Simulation summary

Task: estimate the r²SCAN shifted to the HSE06 gap + spin-orbit coupling result for RbTlI2 [P4/mmm].
Answer: refractive index at 589 nm (across c) 2.44 and refractive index at 589 nm (along c) 2.40

Q: What does HSE06 hybrid DFT give for Ac2NdNa3Te6 [No. 12] (remark: 4f levels left out)?
A: The calculated band gap is 2.07 eV.

Q: What does r2SCAN meta-GGA give for PtCu2Zn [P4/mmm]?
A: The unscreened plasma energy of free electrons is 6.47 eV, the least unscreened plasma energy over polarisations is 4.89 eV, the plasmonic quality −ε1/ε2 at 633 nm is 0.66, the sunlight absorbed by an opaque piece is 32 %, the daylight through a 10 nm film is 25 % and the width of hyperbolic range is 0.00 eV.

Task: estimate the r2SCAN meta-GGA result for Zn3Ag8Sr3 [No. 12].
Answer: mean Bader basin volume (Sr) 19.1 Å³, mean Bader basin volume (Ag) 23.9 Å³ and mean Bader basin volume (Zn) 18.8 Å³

Task: estimate the r²SCAN+rVV10 shifted to the HSE06 gap result for C30H22N8O2 [No. 2].
Answer: refractive index at long wavelengths 1.99, electronic permittivity 3.95, refractive index at 589 nm 2.21, birefringence at long wavelengths 0.737, birefringence at 589 nm 1.145 and onset of direct absorption at 1 per μm 2.56 eV

Q: What does HSE06 hybrid DFT give for RuCoSr4O8 [No. 65]?
A: The calculated band gap is 2.57 eV.

Q: What does r2SCAN meta-GGA give for ScHfNi2 [Amm2]?
A: The elastic constant (C11) is 186 GPa, the elastic constant (C12) is 103 GPa, the elastic constant (C13) is 120 GPa, the elastic constant (C22) is 150 GPa, the elastic constant (C23) is 109 GPa and the elastic constant (C33) is 187 GPa.

Q: What does r2SCAN meta-GGA give for U3AgLi4S8 [No. 166]?
A: The magnetisation is 0.25 T and the spin polarisation at Fermi level is 100 %.

Q: What does r2SCAN meta-GGA give for VTi8Sb2 [No. 71]?
A: The sizes of spin moments (with spin-orbit coupling, V) is 0.51 μB.

Task: estimate the r2SCAN meta-GGA result for RhMg2Y [No. 63].
Answer: reflectance (450 nm) 51 %, reflectance (550 nm) 56 %, reflectance (633 nm) 54 % and reflectance (650 nm) 54 %

Task: estimate the r²SCAN+rVV10 result for Sc7NiI12 [No. 148].
Answer: bulk over shear modulus 1.40, longitudinal sound speed 3.13 km/s, transverse sound speed 1.89 km/s, mean sound speed 2.09 km/s, Debye temperature 196 K and minimum lattice thermal conductivity 0.38 W/(m K)

Task: estimate the r2SCAN meta-GGA result for InEu2 [No. 62].
Answer: electrons per atom (filled shells, In 5p) 2.2 and band centre from the Fermi level (filled shells, In 5p) -1.09 eV

Q: What does r²SCAN + spin-orbit coupling give for SnInS2Br [No. 11]?
A: The valence spin splitting is 0.00 meV, the valence spin splitting coefficient α is 0.00 eV Å, the conduction spin splitting is 0.00 meV and the conduction spin splitting coefficient α is 0.00 eV Å.

Task: estimate the r2SCAN meta-GGA result for Mg16CaBa2 [No. 160].
Answer: mean Bader basin volume (Ba) 32.6 Å³, mean Bader basin volume (Ca) 17.5 Å³ and mean Bader basin volume (Mg) 27.5 Å³

Q: What does r2SCAN meta-GGA give for Pt8Y3Ca [No. 156]?
A: The resistivity times mean free path along worst axis is 22.6 ×10⁻¹⁶ Ω m².

Q: What does HSE06 hybrid DFT give for Mg3Ag5F12 [No. 189]?
A: The calculated band gap is 0.00 eV.